Calculated properties

According to DFT-r2SCAN, TaW3 (No. 10) has an average of the 8 shortest interatomic distances from the Ta site of 2.771 Å.